DFT results

PBEsol+SOC run on OsMn2Si [No. 216] finished: density of states within about 0.2 eV of the Fermi energy = 0.362 states/eV per atom, maximum local spin moment = 2.418 μ_B, maximum absolute site-resolved orbital moment m_orb = 0.049 μ_B
DFT-r2SCAN run on MnTaVGe [No. 216] (remark: doubtful: a missing or small moment may come from starting with too little spin, or none) finished: density of states within about 0.2 eV of the Fermi energy = 1.204 states/eV per atom, mean magnitude of the group velocity on the Fermi surface = 2.491 10⁵ m/s
v2-sregTM run on BiPu4As3 [No. 221] finished: density of states within about 0.2 eV of the Fermi energy = 1.926 states/eV per atom, degree of spin polarisation around EF = 98.44 %, maximum local spin moment = 4.962 μ_B
DFT-PBEsol run on GaZr6Si [No. 187] finished: density of states within about 0.2 eV of the Fermi energy = 0.638 states/eV per atom
DFT-PBEsol run on Fe2YLaCSi2 [No. 8], -1.2% axial strain in the [010] direction finished: density of states within about 0.2 eV of the Fermi energy = 0.468 states/eV per atom, strain-induced change in total energy = 1.346 meV atom⁻¹, uniaxial stress (tension positive) = -2.253 GPa
DFT (LDA) run on MgNi3 [No. 139], in the Pd3Mg lattice (remark: doubtful: the average over energy may be far from the value at the Fermi level itself, and can even change the other way) finished: density of states within about 0.2 eV of the Fermi energy = 1.560 states/eV per atom
DFT (LDA) run on Pt4Mg2B [No. 65], biaxially strained by -3% in the (001) plane finished: density of states within about 0.2 eV of the Fermi energy = 0.300 states/eV per atom
LAK run on Ga2B2N3As [P3m1], at 6 GPa finished: density of states within about 0.2 eV of the Fermi energy = 0.219 states/eV per atom
DFT-r2SCAN run on alpha-molybdenum diboride, +1% axial strain in the [1-100] direction finished: density of states within about 0.2 eV of the Fermi energy = 0.476 states/eV per atom, mean magnitude of the group velocity on the Fermi surface = 6.681 10⁵ m/s, strain-induced change in total energy = 1.233 meV atom⁻¹, uniaxial stress (tension positive) = 4.627 GPa
DFT-r2SCAN run on UFeGa5 [P4/mmm] finished: density of states within about 0.2 eV of the Fermi energy = 0.790 states/eV per atom, degree of spin polarisation around EF = -35.87 %, maximum local spin moment = 1.124 μ_B
DFT-r2SCAN run on Zn3Au5 [No. 123], under an applied pressure of 10 GPa finished: density of states within about 0.2 eV of the Fermi energy = 0.220 states/eV per atom
DFT-PBEsol run on MAX-phase GaMo2C, +4.5% shear deformation between [1-100] and [11-20] finished: density of states within about 0.2 eV of the Fermi energy = 0.577 states/eV per atom, strain-induced change in total energy = 8.945 meV atom⁻¹, shear stress = 4.831 GPa
DFT-HSE06 run on Nb2CuSb3 [No. 115] finished: density of states within about 0.2 eV of the Fermi energy = 0.444 states/eV per atom, Voigt–Reuss–Hill shear modulus = 82.55 GPa, Hill Young's modulus EH = 205.4 GPa, elastic stiffness c11 = 201.6 GPa, elastic stiffness c12 = 107.3 GPa, elastic stiffness c13 = 83.85 GPa
DFT-PBEsol run on GaCo4 [No. 87], biaxially strained by -1.2% in the (001) plane finished: density of states within about 0.2 eV of the Fermi energy = 1.332 states/eV per atom, degree of spin polarisation around EF = -64.81 %, maximum local spin moment = 1.316 μ_B, magnetocrystalline anisotropy energy (positive for an easy axis) = 0.120 meV atom⁻¹, MAE density (easy axis if positive) = 1.791 MJ/m³, orbital magnetic moment of the most magnetic element = 0.068 μ_B
optB86b-vdW run on 1T-Nb2CS2, under an applied pressure of 1 GPa finished: density of states within about 0.2 eV of the Fermi energy = 0.294 states/eV per atom
DFT-HSE06 run on Al4NiY2Si2 [No. 139] finished: density of states within about 0.2 eV of the Fermi energy = 0.281 states/eV per atom
TM run on NbTa2SiC4 [No. 156] finished: density of states within about 0.2 eV of the Fermi energy = 0.355 states/eV per atom
DFT-r2SCAN run on Bi3IrMn [No. 65] finished: density of states within about 0.2 eV of the Fermi energy = 0.398 states/eV per atom, degree of spin polarisation around EF = 23.51 %, maximum local spin moment = 4.197 μ_B
DFT-PBEsol run on CrAu3 [Pm-3m], +2% biaxial strain in the (001) plane, other dimensions held finished: density of states within about 0.2 eV of the Fermi energy = 0.471 states/eV per atom, mean magnitude of the group velocity on the Fermi surface = 5.082 10⁵ m/s, degree of spin polarisation around EF = 3.82 %, maximum local spin moment = 3.713 μ_B, magnetocrystalline anisotropy energy (positive for an easy axis) = -0.031 meV atom⁻¹, MAE density (easy axis if positive) = -0.287 MJ/m³
mBEEF run on GaPt2Li2 [No. 71] finished: density of states within about 0.2 eV of the Fermi energy = 0.224 states/eV per atom
TM run on PtRhCr2 [No. 65], in the V2RhPt lattice finished: density of states within about 0.2 eV of the Fermi energy = 1.062 states/eV per atom, mean magnitude of the group velocity on the Fermi surface = 3.517 10⁵ m/s, degree of spin polarisation around EF = 18.45 %, maximum local spin moment = 0.902 μ_B
DFT-PBEsol run on WHfS4 [No. 12] finished: density of states within about 0.2 eV of the Fermi energy = 0.506 states/eV per atom
optB88-vdW run on AlSbSe4 [P2/m] finished: density of states within about 0.2 eV of the Fermi energy = 0.421 states/eV per atom
TM run on NbCu7 [Fm-3m] finished: density of states within about 0.2 eV of the Fermi energy = 0.566 states/eV per atom, degree of spin polarisation around EF = 35.27 %, maximum local spin moment = 0.892 μ_B
r²SCAN+SOC run on PuNi5 [P6/mmm] (remark: doubtful: the run may have ended in a false, metastable or unconverged electronic or spin state) finished: density of states within about 0.2 eV of the Fermi energy = 1.074 states/eV per atom, maximum local spin moment = 4.387 μ_B
DFT-r2SCAN run on PtAg3Cu4 [Pmm2], +1.5% biaxial strain in the (100) plane finished: density of states within about 0.2 eV of the Fermi energy = 0.230 states/eV per atom, strain-induced change in total energy = 2.173 meV atom⁻¹, average in-plane stress (σxx + σyy)/2 (tensile > 0) = 1.641 GPa
PBEsol+SOC run on Sn2In3RhLa3 [No. 189] finished: density of states within about 0.2 eV of the Fermi energy = 0.460 states/eV per atom
revTPSS run on NaLaPb2O6 [P4/mmm] finished: density of states within about 0.2 eV of the Fermi energy = 0.205 states/eV per atom
DFT-r2SCAN run on CrFeIr2 [Pmmm], +3% biaxial strain in the (001) plane, other dimensions held finished: density of states within about 0.2 eV of the Fermi energy = 0.853 states/eV per atom, mean magnitude of the group velocity on the Fermi surface = 3.612 10⁵ m/s, degree of spin polarisation around EF = 1.31 %, maximum local spin moment = 3.336 μ_B
DFT-PBEsol run on YFe2O [No. 74], -1.5% axial strain in the [010] direction finished: density of states within about 0.2 eV of the Fermi energy = 0.522 states/eV per atom, degree of spin polarisation around EF = -43.73 %, maximum local spin moment = 0.956 μ_B, uniaxial stress (tension positive) = -6.497 GPa
SCAN run on TiNbRu3Al3 [Pmm2] finished: density of states within about 0.2 eV of the Fermi energy = 0.687 states/eV per atom
DFT (LDA) run on Ti2Te3 [No. 148], biaxially strained by +1.5% in the (10-10) plane finished: density of states within about 0.2 eV of the Fermi energy = 0.803 states/eV per atom